Cu4 La3 Pt2 [C2/m], (110) face, 7.9 Å thick film by DFT-PBEsol => electron work function 3.32 eV
Gd1 O2 Rb1 [R-3m], (11-20) face, 7.0 Å thick film by HISS => largest local magnetic moment (spin contribution) 6.902 Bohr magnetons
K2RuBr6 [C2/m], neutral K vacancy, 36-atom cell by DFT (r2SCAN) => total spin magnetic moment of the cell 9 Bohr magnetons, largest local magnetic moment (spin contribution) 1.648 Bohr magnetons
P2 Pd1 S6 [C2], 2D sheet, 2L by rVV10 => calculated band gap 0.60 eV
Bi1 Ga5 Sr5 [P-6m2], neutral antisite Bi on the Ga sublattice (Bi_Ga) (12-fold site), 33-atom simulation cell, with respect to the elemental phases by DFT-PBEsol => energy of formation 0.74 eV
Ba2Pt4Ga3Sb [C222], Sr substituting for Ba, 1 in 6 by hybrid DFT (HSE06) => energy of substitution -0.09 eV
C2 Ta3 Zn1 [P6_3/mmc], Ta-site Ti (Ti_Ta) (6-fold site), 1 out of 24 by DFT (r2SCAN) => lattice parameter a 3.139 Å, c 18.55 Å, avg. dopant–NN distance (6 neighbors) 2.230 Å, volume change per atom -0.264 %
Ge1 Mg1 Sr1 [Pnma], Ge-site P (P_Ge), 1 out of 8 by DFT (r2SCAN) => energy of substitution -0.53 eV